First-principles data

ensemble Monte Carlo (on r²SCAN's valleys corrected by HSE06) predicts that In2Ga2AsP3 (C2) has an electron ⟨v⟩ over the first 50 nm travelled at F = 100 kV/cm of 4.68 10⁷ cm/s and an electron vd (100 kV/cm) of 0.87 10⁷ cm/s.

ensemble Monte Carlo (on r²SCAN's valleys corrected by HSE06) predicts that MgCdS2 (I-42d) has an electron ⟨v⟩ over the first 50 nm travelled at F = 100 kV/cm of 1.52 10⁷ cm/s and an electron vd (100 kV/cm) of 1.75 10⁷ cm/s.

ensemble Monte Carlo (on r²SCAN's valleys corrected by HSE06) predicts that AgInS2 (Pna21) (bands: hse06, direction: fastest, kelvin: 300, field: 100, length: 50) has an electron ⟨v⟩ over the first 50 nm travelled at F = 100 kV/cm of 2.97 10⁷ cm/s and a Monte Carlo electron mobility along the field of 810 cm2/V·s.

ensemble Monte Carlo (on r²SCAN's valleys corrected by HSE06) predicts that KCuTe (P63/mmc) (bands: hse06, direction: fastest, kelvin: 300, field: 100, length: 50) has an electron ⟨v⟩ over the first 50 nm travelled at F = 100 kV/cm of 2.74 10⁷ cm/s and a Monte Carlo electron mobility along the field of 700 cm2/V·s.

ensemble Monte Carlo (on r²SCAN's valleys corrected by HSE06) gives HgCd3S4 (P-43m) an electron ⟨v⟩ over the first 50 nm travelled at F = 100 kV/cm of 2.73 10⁷ cm/s and an electron vd (100 kV/cm) of 1.43 10⁷ cm/s.

ensemble Monte Carlo (on r²SCAN's valleys corrected by HSE06) predicts that ordered Mg0.5Zn0.5Te (R3m) (bands: hse06, direction: fastest, kelvin: 300, field: 100, length: 50) has an electron ⟨v⟩ over the first 50 nm travelled at F = 100 kV/cm of 3.21 10⁷ cm/s and a Monte Carlo electron mobility along the field of 900 cm2/V·s.

ensemble Monte Carlo (on r²SCAN's valleys corrected by HSE06) gives Li2Ga3AlAs2Te4 (Cm) (bands: hse06, direction: fastest, kelvin: 300, field: 100, length: 50) an electron ⟨v⟩ over the first 50 nm travelled at F = 100 kV/cm of 1.91 10⁷ cm/s and a Monte Carlo electron mobility along the field of 1300 cm2/V·s.

ensemble Monte Carlo (on r²SCAN's valleys corrected by HSE06, with an input set by hand) gives LiHgGaTe3 (C222_1) (bands: hse06, direction: fastest, kelvin: 300, field: 100, length: 50, height: 0.8) (remark: with an input chosen by hand) an electron ⟨v⟩ over the first 50 nm travelled at F = 100 kV/cm of 3.03 10⁷ cm/s and a Monte Carlo electron mobility along the field of 640 cm2/V·s.

ensemble Monte Carlo (on r²SCAN's valleys corrected by HSE06) gives Ag2SiSeS2 (Cmc2_1) (bands: hse06, direction: fastest, kelvin: 300, field: 100, length: 50) an electron ⟨v⟩ over the first 50 nm travelled at F = 100 kV/cm of 2.45 10⁷ cm/s and a Monte Carlo electron mobility along the field of 600 cm2/V·s.

ensemble Monte Carlo (on r²SCAN's valleys corrected by HSE06) gives Cd5P2I4 (Cm) (bands: hse06, direction: fastest, kelvin: 300, field: 100, length: 50) an electron ⟨v⟩ over the first 50 nm travelled at F = 100 kV/cm of 2.31 10⁷ cm/s and a Monte Carlo electron mobility along the field of 350 cm2/V·s.

ensemble Monte Carlo (on r²SCAN's valleys corrected by HSE06, with an input set by hand) gives BaZnOS (P6_3mc) (bands: hse06, direction: fastest, kelvin: 300, field: 100, length: 50, deformation: 0.77) (remark: with an input chosen by hand) an electron ⟨v⟩ over the first 50 nm travelled at F = 100 kV/cm of 1.05 10⁷ cm/s and a Monte Carlo electron mobility along the field of 160 cm2/V·s.

ensemble Monte Carlo (on r²SCAN's valleys corrected by HSE06) predicts that Cd2GaSbS2 (Cmc2_1) (bands: hse06, direction: fastest, kelvin: 300, field: 100, length: 50) has an electron ⟨v⟩ over the first 50 nm travelled at F = 100 kV/cm of 3.95 10⁷ cm/s and a Monte Carlo electron mobility along the field of 1400 cm2/V·s.

ensemble Monte Carlo (on r²SCAN's valleys corrected by HSE06) predicts that AgHgZnInS4 (I-4) (bands: hse06, direction: fastest, kelvin: 300, field: 100, length: 50) has an electron ⟨v⟩ over the first 50 nm travelled at F = 100 kV/cm of 3.02 10⁷ cm/s and a Monte Carlo electron mobility along the field of 730 cm2/V·s.

ensemble Monte Carlo (on r²SCAN's valleys corrected by HSE06) gives Cu2InBS4 (I-4) an electron ⟨v⟩ over the first 50 nm travelled at F = 100 kV/cm of 1.96 10⁷ cm/s and an electron vd (100 kV/cm) of 1.16 10⁷ cm/s.

ensemble Monte Carlo (on r²SCAN's valleys corrected by HSE06) predicts that Li2MgSe2 (P-3m1) (bands: hse06, direction: fastest, kelvin: 300, field: 100, length: 50) (remark: with couplings borrowed from higher states) has an electron ⟨v⟩ over the first 50 nm travelled at F = 100 kV/cm of 0.82 10⁷ cm/s and a Monte Carlo electron mobility along the field of 110 cm2/V·s.

ensemble Monte Carlo (on r²SCAN's valleys corrected by HSE06, with an input set by hand) gives In4GaP5 (I-4) (bands: hse06, direction: fastest, kelvin: 300, field: 100, length: 50, height: 1.2) (remark: with an input chosen by hand) an electron ⟨v⟩ over the first 50 nm travelled at F = 100 kV/cm of 4.74 10⁷ cm/s and a Monte Carlo electron mobility along the field of 4300 cm2/V·s.

ensemble Monte Carlo (on r²SCAN's valleys corrected by HSE06) gives InP an electron ⟨v⟩ over the first 50 nm travelled at F = 100 kV/cm of 4.87 10⁷ cm/s and an electron vd (100 kV/cm) of 0.92 10⁷ cm/s.

ensemble Monte Carlo (on r²SCAN's valleys corrected by HSE06) gives AgHgZnInSeS3 (P1) (bands: hse06, direction: fastest, kelvin: 300, field: 100, length: 50) an electron ⟨v⟩ over the first 50 nm travelled at F = 100 kV/cm of 3.32 10⁷ cm/s and a Monte Carlo electron mobility along the field of 870 cm2/V·s.

ensemble Monte Carlo (on r²SCAN's valleys corrected by HSE06) gives CaMgTe2 (R-3m) (bands: hse06, direction: fastest, kelvin: 300, field: 100, length: 50) an electron ⟨v⟩ over the first 50 nm travelled at F = 100 kV/cm of 1.32 10⁷ cm/s and a Monte Carlo electron mobility along the field of 250 cm2/V·s.

ensemble Monte Carlo (on r²SCAN's valleys corrected by HSE06) predicts that BeIn6As4Se4 (F-43m) (bands: hse06, direction: fastest, kelvin: 300, field: 100, length: 50) has an electron ⟨v⟩ over the first 50 nm travelled at F = 100 kV/cm of 4.02 10⁷ cm/s and a Monte Carlo electron mobility along the field of 1800 cm2/V·s.

ensemble Monte Carlo (on r²SCAN's valleys corrected by HSE06) gives MgSnAsP (I2_12_12_1) an electron ⟨v⟩ over the first 50 nm travelled at F = 100 kV/cm of 2.75 10⁷ cm/s and an electron vd (100 kV/cm) of 0.68 10⁷ cm/s.

ensemble Monte Carlo (on r²SCAN's valleys corrected by HSE06) predicts that Mg3Si2Te6 (R-3) (bands: hse06, direction: fastest, kelvin: 300, field: 100, length: 50) has an electron ⟨v⟩ over the first 50 nm travelled at F = 100 kV/cm of 1.96 10⁷ cm/s and a Monte Carlo electron mobility along the field of 360 cm2/V·s.

ensemble Monte Carlo (on r²SCAN's valleys corrected by HSE06) gives LuAg3Te3 (R-3) (bands: hse06, direction: fastest, kelvin: 300, field: 100, length: 50) an electron ⟨v⟩ over the first 50 nm travelled at F = 100 kV/cm of 0.70 10⁷ cm/s and a Monte Carlo electron mobility along the field of 920 cm2/V·s.

ensemble Monte Carlo (on r²SCAN's valleys corrected by HSE06) predicts that ordered InAs0.25P0.75 (P6_3mc) (bands: hse06, direction: fastest, kelvin: 300, field: 100, length: 50) has an electron ⟨v⟩ over the first 50 nm travelled at F = 100 kV/cm of 5.70 10⁷ cm/s and a Monte Carlo electron mobility along the field of 5900 cm2/V·s.